{"compound": "Cd2GeTe4", "space_group": "I-4", "method": "HLE17", "computed band gap [eV]": 0.9}
{"compound": "SnAu2Sb", "space_group": "R-3m", "system": "(11-20) biaxial strain, ε_∥ = +1.5%, ε_⊥ = 0", "method": "HSE06 hybrid DFT", "density of states within about 0.2 eV of the Fermi level [states/eV per atom]": 0.397, "mean Fermi velocity [10⁵ m/s]": 10.93}
{"compound": "AlCrH6", "space_group": "R-3", "method": "DFT (PBEsol)", "shear modulus (Hill average) [GPa]": 33.05, "Young's modulus (Hill average) [GPa]": 76.09, "elastic constant C11 [GPa]": 70.23, "elastic constant C12 [GPa]": 2.10, "elastic constant C13 [GPa]": 24.58, "elastic constant C33 [GPa]": 99.73}
{"compound": "Al2NbTi", "space_group": "Fm-3m", "system": "using the TiNbRu2 cell parameters", "method": "SCAN", "remark": "doubtful", "density of states within about 0.2 eV of the Fermi level [states/eV per atom]": 0.723}